With DFT-PBEsol, we obtain for W4ReMo3Sn4 in Amm2 a density of states within about 0.4 eV of the Fermi level of 0.429 states/eV per atom, a shear modulus (Hill average) of 89.97 GPa, a Young's modulus (Hill average) of 229.2 GPa, a highest zone-centre vibration of the computed cell of 250.8 cm⁻¹, an energy of mixing from WMoSn and WReSn in the I4/mmm structure of -7.578 meV/atom and a Poisson's ratio (Hill average) of 0.274.
With DFT-r2SCAN, we obtain for neutral $\mathrm{Zr_{In}}$ in ZrTiPdIn in P4mm (32-atom cell) a density of states within about 0.4 eV of the Fermi level of 1.023 states/eV per atom.
With AM05, we obtain for $\mathrm{Ni_{Fe}}$ in iron monoboride in Cmcm (1 in 12) a density of states within about 0.4 eV of the Fermi level of 0.756 states/eV per atom and a spin polarisation near the Fermi level of -45.66 %.
With optB88-vdW, we obtain for L12 NbRu$_{3}$ a density of states within about 0.4 eV of the Fermi level of 1.110 states/eV per atom.
With optPBE-vdW, we obtain for neutral $\mathrm{Y_{Zn}}$ in YRuZn$_{2}$ in I4/mmm (32-atom cell) a density of states within about 0.4 eV of the Fermi level of 0.410 states/eV per atom.
Calculations on neutral $\mathrm{V_{As}}$ in RuAsO$_{4}$ in I4$_{1}$md (24-atom cell) with WC yield a density of states within about 0.4 eV of the Fermi level of 0.410 states/eV per atom.
With DFT-r2SCAN, we obtain for O substituting for N in FeCo2InN in P4/mmm (1 in 6) a density of states within about 0.4 eV of the Fermi level of 0.487 states/eV per atom, a spin polarisation near the Fermi level of -52.83 %, a net spin moment of the cell of 26.12 μB and a largest spin moment on one atom of 2.296 μB.
Calculations on $\mathrm{Si_{As}}$ in CuZnAs in Cmc2$_{1}$ (1 in 8) with DFT-PBEsol yield a density of states within about 0.4 eV of the Fermi level of 0.119 states/eV per atom.
Calculations on $\mathrm{Zn_{Cu}}$ in TiCu$_{2}$Ga in Fm$\bar{3}$m (1 in 16) with DFT (LDA) yield a density of states within about 0.4 eV of the Fermi level of 0.471 states/eV per atom.
Calculations on $\mathrm{Tl_{Al}}$ (site 5 of 5) in La$_{2}$AuAl$_{7}$ in C222 (1 in 21) with AM05 yield a density of states within about 0.4 eV of the Fermi level of 0.368 states/eV per atom.
With vdW-DF-cx, we obtain for $\mathrm{Si_{Sn}}$ (site 1 of 2) in ordered Sn$_{0.5}$Ge$_{0.5}$ in P$\bar{4}$m2 (1 in 16) a density of states within about 0.4 eV of the Fermi level of 0.130 states/eV per atom.
With DFT-PBEsol, we obtain for V$_{2}$Rh$_{3}$Pt in Cmmm (remark: doubtful: it relaxed to a cell whose proportions differ from the given one's by over 8%) a density of states within about 0.4 eV of the Fermi level of 0.945 states/eV per atom.
With optB88-vdW, we obtain for SrLaRu$_{2}$Ge$_{2}$ in P4mm a density of states within about 0.4 eV of the Fermi level of 0.643 states/eV per atom.
With DFT-r2SCAN, we obtain for $\mathrm{Cd_{Al}}$ in Mo$_{5}$RuAl$_{2}$ in P$\bar{4}$m2 (1 in 8) a density of states within about 0.4 eV of the Fermi level of 0.540 states/eV per atom.
Calculations on a neutral H interstitial in Ir2NiCu2Al3 in Cmm2 (32-atom cell) with DFT-r2SCAN yield a density of states within about 0.4 eV of the Fermi level of 0.463 states/eV per atom.
With DFT-HSE06, we obtain for neutral $\mathrm{Te_{Co}}$ in CoTeBr in Pmmn (24-atom cell) a density of states within about 0.4 eV of the Fermi level of 0.211 states/eV per atom, a spin polarisation near the Fermi level of -17.19 %, a net spin moment of the cell of 1.986 μB and a largest spin moment on one atom of 0.941 μB.